Simulation summary

HSE06-D3(BJ)//r²SCAN+rVV10 run on α-cristobalite SiO2(101) with 4.9 single silanols per nm², reaction O-Co(C5H5)* + N2H4 → O-Co(NHNH2)* + CpH (co-reactant's ligand exchange; following O-H* + CoCp2 → O-Co(C5H5)* + CpH; the grafted Co is bonded to one O and one OH of the surface), 1.63 nm² cell (remark: r2SCAN+rVV10 missed its lab check on barriers; a lower path may exist; a spin crossing wasn't calculated; its electronic state is in doubt; other bonds change too; the reference surface isn't in its lowest form) finished: max(E_j − E_i) over all states i and later states j of the reaction path, including the desorbed state = 2.06 eV